Computed values

Formula	System	Method	Remark	Result
breaking of the Si-N bond in a cluster model of SiCN, SiF₃-N(CH₃)SiH₃, on reaction with HF in the aqueous phase	extra explicit waters: 3, etchant: 1 M, mechanism: associative	ωB97M-V/SMD//B3LYP-D4	this method missed its lab check	electronic energy of the third intermediate (an adduct) with respect to the isolated reactants -133.5 kJ mol⁻¹; electronic energy of the fourth transition state relative to the separated reactants (Si-N breaks and H transfer) -72.2 kJ/mol; electronic energy of the product complex relative to the isolated reactants -143.5 kJ mol⁻¹
surface-hydroxylated bixbyite-structured Y₂O₃(111) bearing 3.1 bridge-bonded OH per nm²	Ti atom (in Cl3Ti; bonded to 3 Cl, and to 2 O of the surface) of the adsorbed product of the step O-H* + TiCl4 → O-TiCl3* + HCl, adsorbed at a surface density of 0.52 × 10¹⁴ per cm²	HSE06 ΔSCF on r2SCAN+rVV10 geometries	its lab check passed, but had no case like this; its calibration, in a metal, may not carry over; the product may have lower forms; less sure, as electrons probably drifted into a level that the hole pulls down; less sure for a transition metal in a compound	Ti 2p3/2 binding energy (referenced to the vacuum level of the adsorbate-free surface, calibrated to one measured line) 460.88 eV
Ga₂O₃ with an amorphous structure	108 O atoms, defect-free, melt-quenched sample 8	LAK on r2SCAN geometries	such values missed their lab check; a learned potential made the glass	mean abs(C_Q) of O-17 over all sites 4.82 MHz; mean absolute ¹⁷O quadrupolar coupling constant C_Q over the 102 sites coordinated by 3 metal atoms 4.91 MHz; mean absolute ¹⁷O quadrupolar coupling constant C_Q over the 5 sites coordinated by 4 metal atoms 2.82 MHz
Al(CH3CH(CH2)CH3)F adsorbed on Al-terminated D023-ZrAl3(110)	-	rev-vdW-DF2	-	q_ads (Bader) -0.57 e; Δφ on adsorption at 1.47 nm² per adsorbate -0.07 eV; upper end of the adsorbate's harmonic vibrational spectrum 3005 cm⁻¹